First-principles data

Calculations on the (100) surface of MgMnCu2S4 (I-42m) (8.0 Å film) with LDA yield a largest atomic spin magnetic moment of 4.175 Bohr magnetons.
With SCAN+rVV10, we obtain for BaGaAlSe4 (#125) an enthalpy of formation of -1.3 eV per atom.
Calculations on a neutral zirconium vacancy (V_{Zr}) (6-fold site) in Zr2N2O (#12) (periodic cell with 30 atoms) with r2SCAN yield a calculated widest DOS gap near the Fermi level EF of 1.282 eV and a calculated energy of the lowest unoccupied state relative to the highest occupied state of 0.000 eV.
Calculations on a hafnium atom occupying a zirconium lattice site (Hf_{Zr}) in ZrPt6Sn (#123) (1/4 substitution) with r2SCAN+SOC yield a ΔE_sub of -0.2 eV.